First-principles data

formula; system; theory; remark; ⁶⁷Zn NMR quadrupolar coupling parameter C_Q [MHz]
low-density amorphous InGaZnO4 (5.24 g/cm³); "Zn atom (bonded to 4 O; 3.28 Å from the defect) at an O vacancy (charge +2; the missing O was bonded to 3 In and 1 Zn; nearest metals In at 2.4 Å, In at 2.6 Å, Zn at 2.8 Å, In at 3.2 Å and Zn at 3.3 Å)"; HSE06 on r2SCAN geometries; "such values missed their lab check; a learned potential made the glass; includes a lasting rearrangement of the glass"; -21.9